Calculated properties

PtZrSe4, atomically thin sheet by DFT-PBE => ionization energy 4.97 eV
InAlSc4N6 (Cm, no. 8) by DFT-PBEsol (remark: doubtful: it includes the strain energy of another functional's geometry) => alloy formation enthalpy from the C2/m parent compounds Sc5InN6 and Al5InN6 39.11 meV/atom